DFT results

[harmonic transition-state theory on RPBE//rev-vdW-DF2] the reaction SiH3CH3* → CH3* + SiH3* on Si-terminated TaSi2(10-12) precovered with 11.8 Si per nm², 1.53 nm² cell (remark: the reactant is unbound in this method, so this means little): log10 of the forward rate constant in s⁻¹ at 200 °C = -4.4, log10 of the forward rate constant in s⁻¹ at 300 °C = -1.7, log10 of the forward rate constant in s⁻¹ at 400 °C = 0.3
[HSE06 hybrid DFT] hexagonal La2O3 (P-3m1), Fe on La's site, charge +3, spin 2, about C1 symmetry, nucleus: O with 1 Fe at 1.71 Å and 3 La at 2.47 to 2.50 Å, 1.71 Å from the atom with the most spin (remark: this charge is never the stable one; a lower, rearranged state exists): ¹⁷O principal hyperfine coupling constant (smallest in magnitude) = 8.88 MHz, principal component of A(¹⁷O) with the second-largest magnitude = -12.6 MHz, largest-magnitude principal value of the ¹⁷O hyperfine tensor = -14.0 MHz, core spin-polarisation contribution to A_iso(¹⁷O) = 0.11 MHz